DFT results

Calculations on H interstitial near the amorphous HfO2/amorphous In2O3 interface (3.2 Å from interface 1 in a-In2O3, bonded to 1 O for q = +1 and to 1 In for q = -1) with HISS (remark: one site in one model; a metastable level in HSE06; includes a wider rearrangement of the stack; not converged with the cell's size; the same calculation in HSE06 missed its lab check) yield a defect level (0/-1) above EV of a-In2O3 of 0.79 eV.